{"compound": "PbNd3Sn3TaO14", "space_group": "P3121", "method": "DFT (r2SCAN)", "compression modulus [GPa]": 170}